Calculated properties

compound  symmetry  case  method  vacuum work function [eV]
MoReS4  Pm, no. 6  two-dimensional (2D) nanosheet, layer number N = 1  PBE+D3(BJ)  4.51